LaBiAl2O6 in I-42m by SCAN → calculated E_g^dir 2.938 eV
KLaZrTiO6 in I-4, +3% biaxial strain in the (001) plane by r²SCAN → calculated E_g^dir 2.822 eV
K4ZnP2 in R-3m, +0.5% biaxial strain in the (0001) plane by HSE06@PBE → calculated E_g^dir 1.742 eV
CsRbPtCl6 in F-43m, at 3 GPa by LDA → calculated E_g^dir 1.256 eV
RbKAs2F12 in P-1 by PBEsol → calculated E_g^dir 5.335 eV
Ga5AlAs6 in P3m1 by TASK → calculated E_g^dir 1.666 eV
InGa2Al3N6 in Cm, +2.4% biaxial strain in the (010) plane by HSE06@PBE → calculated E_g^dir 2.722 eV
MgCd3S2Se2 in Amm2, +2.4% biaxial strain in the (010) plane, other dimensions held by revPBE+D3(BJ) → calculated E_g^dir 1.153 eV
Li4GeCO6 in C2 by PBE0 → calculated E_g^dir 7.162 eV
3R-molybdenum diselenide, -3% biaxial strain in the (0001) plane, other dimensions held by GW (G₀W₀@PBE) → calculated E_g^dir 1.852 eV [experimental value: unstrained MoSe2 (2H, P63/mmc): smallest direct gap 1.69 eV (single crystal, 77 K, A exciton series limit, E perpendicular to c, exciton absorption series)]
Hf3ZrS8 in C2/m by HSE06@PBE → calculated E_g^dir 1.187 eV
rutile MgF2 in P42/mnm, +0.5% biaxial strain in the (001) plane by GW (G₀W₀@PBE) → calculated E_g^dir 11.34 eV [experimental value: unstrained MgF2 (P42/mnm): band gap 12.2 eV]
cubic gallium antimonide, at 2 GPa by HSE06 (remark: doubtful: the step to a band edge, which was taken from another method's bands, may not hold here) → calculated E_g^dir 1.171 eV [experimental value: GaSb (zincblende, F-43m) at ambient pressure: band gap 0.67 eV (300 K)]
Cu2InGaO4 in P2/m by GW (G₀W₀@PBEsol) → calculated E_g^dir 1.758 eV
A-type lanthana by HSE06@PBE → calculated E_g^dir 5.844 eV [experimental value: La2O3 (C-form, Ia-3): optical gap 5.6 eV (film, onset of strong absorption, UV absorption edge)]
AlBAs2 in I2_12_12_1, -1% uniaxial strain along [001] by r²SCAN → calculated E_g^dir 1.119 eV